When a free-standing (100) slab of monoclinic (P21/c) ZrO₂ with 6 cation layers (with 1 × (O replaced by 2 F) on each face per 28 Å² cell) is calculated with r²SCAN+rVV10 (remark: not checked against measurements), the surface energy per unit area (mean of both faces, relative to the crystal and free HF and H2O at 0 K) is 0.49 J/m^2, the energy with respect to the bulk monoclinic (P21/c) phase and isolated HF and H₂O molecules at 0 K is 141.9 meV per cation, the formation energy of the F-substituted slab from the clean slab and HF with loss of H₂O, per O replaced by 2 F (negative if favourable) is -2.521 eV, the absolute difference in E_vac between the top and bottom surfaces is 0.01 eV and the ionisation potential shift relative to the clean slab (measured from the bulk valence band maximum, averaged over the two faces) is 1.18 eV. We ran r²SCAN on r²SCAN+rVV10 geometries on an antipolar o-HfO₂ (011) film (Pbca, freestanding, 8 cation layers thick) (indexed on a 10.0 × 5.2 × 5.0 Å cell, with 3 H2O taken up on each face per 72 Å² cell) (remark: the same calculation in r2SCAN+rVV10 missed its lab check) and found that its surface energy per unit area (mean of both faces, relative to the crystal and free H2O at 0 K) is 0.54 J/m^2 and its mean H₂O uptake energy per molecule, relative to the adsorbate-free film (negative if downhill) is -2.077 eV.